DFT results

Calculations on Y4In3Ga (space group P4/mmm, tetragonal) with DFT (r2SCAN) yield a ⟨q_Bader⟩(Y) of 1.41 e, a ⟨q_Bader⟩(In) of -1.37 e and a ⟨q_Bader⟩(Ga) of -1.51 e.